Simulation summary

| crystal | system | theory | remark | N_broken (slab bonds, final) |
|---|---|---|---|---|
| bare W(100) | one impact of a neutral 8 eV He atom, incident along the normal, on a line that passes 1.27 Å from W at the top and 1.01 Å from W 1.5 Å below the top, slab at 0 K | r²SCAN molecular dynamics | not checked against measurements; one trajectory, not a mean | 0.00 |
| (0001) face of graphite | one impact of a neutral 14 eV Ar atom, incident angle 60° (0° = normal), undeflected path 1.42 Å from one C and 1.17 Å from a second, both in the topmost layer, sample at 0 K | r²SCAN molecular dynamics | not checked against measurements; one trajectory, not a mean | 0.00 |
| bare Pt(111) | one impact of a neutral 6.8 eV Xe atom, incident at 45° from the normal, on a line that passes 0.88 Å from Pt at the top and 1.29 Å from Pt at the top, slab at 0 K | PBEsol molecular dynamics | not checked against measurements; one trajectory, not a mean | 0.00 |